We ran rev-vdW-DF2//r2SCAN+rVV10 on the ligand transfer O* + TaF5 → O-TaF4* + F*, which hands F to a top Si atom (originally bonded to 4 O) on amorphous SiO2 with 1.4 free OH per nm² (1.45 nm² cell) (remark: not checked against measurements; a higher saddle may lie on the way; a lower path may exist; one patch of a glass that a learned potential made; the barrier may be largely the molecule's release from another site; the site is in a strained three-membered ring; the surface is metastable, as it has a lower form) and found that its forward activation barrier starting from the adsorbed reactant is 1.04 eV, its transition-state energy vs. reactants at infinite separation is -0.04 eV and its overall activation energy, taken as the largest climb from any state to a later one is 1.04 eV.